Simulation summary

wurtzite gallium nitride, Fe-for-Ga substitution paired with the Be interstitial (Fe_Ga–Be_i), charge +1, spin 2, about Cs symmetry, nucleus: Ga with 4 N at 1.92 to 1.96 Å, 2.98 Å from the atom with the most spin, mean of 2 alike by PBEsol on HSE06 geometries → ⁶⁹Ga quadrupole coupling constant 5.53 MHz, site spin magnetisation (Voronoi-cell integration) 0.013 electrons
monoclinic gallium(III) oxide, N-for-O substitution paired with a Zn-for-Ga substitution (N_O–Zn_Ga), charge +3, spin 1/2, on the Ga site with 4 O at a mean 1.84 Å and the O site with 3 Ga at a mean 1.91 Å, about Cs symmetry, nucleus: Ga with 6 O at 1.86 to 2.25 Å, 2.62 Å from the atom with the most spin by DD-PBE0 on HSE06 geometries (remark: the sign means little, as η is near 1) → ⁶⁹Ga quadrupole coupling constant -35.3 MHz